r²SCAN+rVV10 gives a surface O atom (bonded to 2 Al, and to Hf of the adsorbate; accepting an H bond from O; level with the adsorbate-free surface's top heavy atom) beside the adsorbed product of the step O-Hf(NEtMe)3* + H2O → O-Hf(NEtMe)2(OH)* + HNEtMe (earlier: Hf(NEtMe)4 binds at O-H and loses NEtMe as HNEtMe) on hydroxylated α-Al2O3(0001), with 15.3 bridging OH per nm² (coverage 0.73 per nm²) (remark: the product may have lower forms) a shortest bond length O-Al of 1.79 Å, a longest bond length O-Al of 1.90 Å, a bond length O-Hf (to the adsorbate) of 2.05 Å and a hydrogen-bond length from H to its acceptor (accepted from O) of 2.16 Å.